With vdW-DF-cx, we obtain for Mo2S3Se (P3m1) a ΔEf of -0.96 eV per atom.
Calculations on orthorhombic Pb₅C₃Ge₂ (Imm2, No. 44) with PET-OMat-S (machine-learned potential) yield a ΔEf of 1.05 eV per atom.